Calculated properties

| Formula | Symmetry | Case | Method | Remark | Formation energy [eV] |
|---|---|---|---|---|---|
| Sc4C2SbTe | P-6m2 | neutral antimony antisite on the scandium site (site 2 of 2), 32-atom supercell, referenced to the pure elements | MACE-MPA-0 (machine-learned potential) | - | 3.1 |
| Ti8N3O | C2/m | neutral titanium self-interstitial, 36-atom supercell, referenced to the pure elements | vdW-DF3-opt2 | doubtful: it includes the strain energy of another functional's geometry | 4.6 |
| ScZnIn | P63mc | neutral Sc vacancy, 36-atom cell, from the pure elements | DFT-PBEsol | - | 2.7 |
| ScZn2Ge | P4/mmm | neutral scandium antisite on the germanium site, 32-atom supercell, referenced to the pure elements | DFT-PBEsol | - | 1.7 |
| In5Ga3As4Sb4 | P1 | neutral As vacancy (site 3 of 4), 32-atom cell, from the pure elements | vdW-DF3-opt2 | doubtful: it includes the strain energy of another functional's geometry | 1.5 |
| In4GaP3Sb2 | I-4m2 | neutral antimony antisite on the phosphorus site (next to 4 In), 30-atom supercell, referenced to the pure elements | r2SCAN+D3(BJ) | doubtful: it includes the strain energy of another functional's geometry | 0.2 |
| TaW2Mo | F-43m | neutral Ta vacancy, 32-atom cell, from the pure elements | r2SCAN+D3(BJ)+SOC | - | 4.8 |
| Mg3Si2 | P4/mbm | neutral magnesium vacancy defect (4-fold site), supercell of 40 atoms, under silicon-rich conditions | r2SCAN+SOC | doubtful: it includes the strain energy of another functional's geometry | 1.1 |